MnRhGa2 in P4/mmm by r2SCAN+SOC -> MCA constant 0.27 MJ/m³, E_MCA 0.092 meV per magnetic atom
Mn4FeGe3 in P-31m by r2SCAN+SOC -> MCA constant 0.25 MJ/m³, E_MCA 0.034 meV per magnetic atom, magnetocrystalline anisotropy field μ₀H_A 0.39 T, magnetic hardness parameter 0.35, BH_max limit 370 kJ/m³
Mn3Fe3Si2 in R3m by r2SCAN+SOC -> MCA constant -1.64 MJ/m³, E_MCA -0.16 meV per magnetic atom
Ni15GaAl4 in P4/mmm by r2SCAN+SOC -> MCA constant 0.0040 MJ/m³, E_MCA 0.0004 meV per magnetic atom